crystal & space group & case & functional & remark & result \\
\hline
B1 Cr2 Pt6 & Fm-3m & - & GGA-PBEsol & - & a-axis lattice constant 7.989 Å; density ρ 16.74 g/cm³; average nearest-neighbor distance ⟨dNN⟩ 2.229 Å; minimum interatomic distance 2.059 Å \\
Ge1 Ni2 Si1 Ta2 & Pmc21 & point defect As_Si, on 1 of 4 sublattice sites & r2SCAN+SOC & - & density of states N(E) averaged over approximately EF ± 0.4 eV 0.518 states/eV per atom \\
In1 P1 Sr1 & P4/nmm & - & TM & doubtful: it includes the strain energy of another functional's geometry & heat of formation -0.71 eV per atom \\
Mn1 Sn2 & I4/mcm & - & TASK & - & magnetization M 1.03 μB per atom \\
As1 Au1 Eu1 & P63/mmc & (11-20) surface plane, 6.6 Å thick film & r²SCAN & - & density of states N(E) averaged over approximately EF ± 0.2 eV 1.605 states/eV per atom; electron spin polarization in an energy window around EF 95.35 %; largest local spin magnetic moment μ_spin 6.905 μB \\
Ti4Pd2SiGe3 & Amm2 & - & r²SCAN & - & avg. distance from Ge to its 9 NNs 2.619 Å \\
Ca2Pt3Cu & R-3m & neutral Ca-on-Pt antisite, 24-atom cell, from the pure elements & GGA-PBEsol & - & energy of formation 2.22 eV \\
MoIrCo2 & P4/mmm & neutral Co vacancy, 32-atom cell & r2SCAN+rVV10 & doubtful & density of states N(E) averaged over approximately EF ± 0.4 eV 0.801 states/eV per atom; electron spin polarization in an energy window around EF -0.17 %; net spin magnetisation per cell 8.413 μB; largest local spin magnetic moment μ_spin 1.333 μB \\
Ga4Al4P7As & R3m & neutral Ga vacancy (site 3 of 4), 48-atom cell & GGA-PBEsol & doubtful & net spin magnetisation per cell 0.230 μB; largest local spin magnetic moment μ_spin 0.035 μB \\
In2SSeTe & - & sheet & HISS & doubtful & conduction band minimum below the vacuum level 5.51 eV \\
KRh2P2 & I4/mmm & (100) surface, 3.9 Å film & GGA-PBEsol & - & surface formation energy 1.19 J/m² \\
Co2 Cu1 Si2 & P4/mbm & point defect Rh_Co, on 1 of 12 sublattice sites & r2SCAN+rVV10 & - & density of states N(E) averaged over approximately EF ± 0.4 eV 0.309 states/eV per atom \\
H3 Pu1 & P63/mmc & - & HSE & - & density of states N(E) averaged over approximately EF ± 0.4 eV 0.010 states/eV per atom; largest local spin magnetic moment μ_spin 4.168 μB \\
In5 Mg1 Se8 & I-4m2 & neutral point defect V_Se (next to 3 In and 1 Mg), supercell of 28 atoms & DFT-LDA & - & density of states N(E) averaged over approximately EF ± 0.4 eV 0.202 states/eV per atom \\
Y2Pt3PdGa2 & P3m1 & - & DFT-LDA & - & density of states N(E) averaged over approximately EF ± 0.4 eV 0.483 states/eV per atom \\
Hf1 Sc1 Zr2 & P4/mmm & neutral point defect V_Sc, 32-atom cell, chemical potentials of the pure elements & MACE-MPA-0 (machine-learned potential) & - & energy of formation 2.24 eV \\
Ce1 H2 O6 P2 & - & point defect Ta_Ce in a sheet, on 1 of 4 sublattice sites & GGA-PBEsol & - & a-axis lattice constant 5.634 Å; height difference Δz between the highest and lowest atoms 6.348 Å; ⟨dNN⟩ (dopant site, 6-fold coordination) 1.965 Å; change in the in-plane area per atom -3.132 % \\
Au2 Yb1 & I4/mmm & (110) surface plane, 5.2 Å thick film & HSE & doubtful & density of states N(E) averaged over approximately EF ± 0.2 eV 0.259 states/eV per atom \\
Co3 Cu2 & R-3m & - & GGA-PBEsol & - & speed of sound (shear waves, polycrystal) 3.185 km s⁻¹; θD^el 479.5 K \\
Cd3ZnS3Te & R3m & Se substituting for Te, 1 in 4 & GGA-PBEsol & - & substitution energy E_sub -0.63 eV \\
Cu3 S1 Se3 V1 & R3m & - & r²SCAN & - & bulk modulus K 42 GPa \\
Cd8 S2 Se5 Te1 & Cm & - & r2SCAN+D4 & - & calculated widest band gap in the vicinity of the Fermi level 0.745 eV; calculated HOMO-LUMO energy gap ΔEHL 0.745 eV \\
Hg3 I3 P1 & Pm & point defect Tl_Hg (2-fold site), on 1 of 12 sublattice sites & r²SCAN & - & calculated widest band gap in the vicinity of the Fermi level 0.333 eV; calculated HOMO-LUMO energy gap ΔEHL 0.290 eV \\
Ga1 Pd1 Sr1 Zn1 & R3m & neutral point defect V_Sr, supercell of 32 atoms & GGA-PBEsol & - & density of states N(E) averaged over approximately EF ± 0.4 eV 0.471 states/eV per atom \\
MgSc2MnO6 & R-3 & (11-20) surface, 7.9 Å film & HSEsol & - & magnetization M 0.30 μB per atom \\
Cu1 F6 Pt1 & P-1 & point defect Ga_Cu (site 1 of 2), on 1 of 6 sublattice sites & r²SCAN & - & calculated widest band gap in the vicinity of the Fermi level 0.636 eV; calculated HOMO-LUMO energy gap ΔEHL 0.000 eV \\
Hf2RuAl3 & R-3m & neutral Al vacancy, 24-atom cell, from the pure elements & r²SCAN & - & energy of formation 2.97 eV \\
Al3 Co1 Ru2 & P4/nmm & - & SevenNet-0 (machine-learned potential) & without LO-TO splitting & top zone-centre optical mode 315 cm^-1 \\
As1 Sc5 Se5 & C2/m & - & N12 & - & density of states N(E) averaged over approximately EF ± 0.4 eV 0.358 states/eV per atom \\
VMo3 & Fm-3m & - & PET-OMat-S (machine-learned potential) & - & bulk modulus K 237 GPa \\
Ir1 La2 O7 Y1 & Ama2 & - & r²SCAN & - & average volume per atom 13.9 Å³ per atom \\
O7 V3 & Pmmn & - & vdW-DF & - & largest local spin magnetic moment μ_spin 0.714 μB \\